DFT results

Task: estimate the rVV10 result for Se-site Cl (site 3 of 7) in InGa₇TeSe₇ (P3m1, #156) (1 in 21).
Answer: substitutional energy 0.3 eV

Task: estimate the PET-OMat-S (machine-learned potential) result for a neutral Ca-site vacancy (13-fold site) in Ca₂Pb (Pnma, #62) (24-atom cell, Pb-rich).
Answer: formation energy E_f 1.0 eV